Computed values

crystal & symmetry & theory & lowest zone-center optical phonon frequency (negative if imaginary) [cm^-1] \\
\hline
tetragonal YInV2O8 & I-4m2, no. 119 & DFT-PBEsol & 44.53 \\
hexagonal Zr3Ru2NiGa3 & P-62m, no. 189 & DFT-PBEsol & 114.3 \\